| Compound | Symmetry | Functional | Enthalpy of formation [eV atom⁻¹] |
|---|---|---|---|
| ordered AcFeGe₀.₅Si₁.₅ | Amm2, no. 38 | r²SCAN | -0.45 |
| L21 Mn₂VSi | - | r²SCAN | -0.40 |